Calculated properties

DFT-HSE06 gives a C-on-O substitution next to a Ta-on-Hf substitution in ordered Hf₀.₅Zr₀.₅O₂ (Pc, No. 7) (polar orthorhombic phase, Hf and Zr in alternate (001) planes, charge 0, spin 1/2, on the O site with 2 Hf and 1 Zr at a mean 2.11 Å, about C1 symmetry, nucleus: Zr with 6 O at 2.04 to 2.30 Å and 1 C at 2.26 Å, 2.26 Å from the atom with the most spin) (remark: not checked against measurements; this charge is never the stable one; the sign means little, as η is near 1) a quadrupole coupling eQVzz/h of ⁹¹Zr of 15.7 MHz and a field-gradient asymmetry η of 0.93.
DFT-HSE06 gives Nb on Zr's site next to Sr on Zr's site in monoclinic ZrO2 (P21/c) (charge 0, spin 1/2, about C1 symmetry, nucleus: Zr with 7 O at 2.03 to 2.48 Å, 2.04 Å from the atom with the most spin) (remark: this charge is never the stable one) a quadrupole coupling eQVzz/h of ⁹¹Zr of 30.4 MHz, a field-gradient asymmetry η of 0.47, a net spin on the atom (in its Voronoi cell) of -0.018 electrons, a net s spin on the atom (in its PAW sphere) of -0.003 electrons, a net p spin on the atom (in its PAW sphere) of -0.001 electrons and a net d spin on the atom (in its PAW sphere) of -0.013 electrons.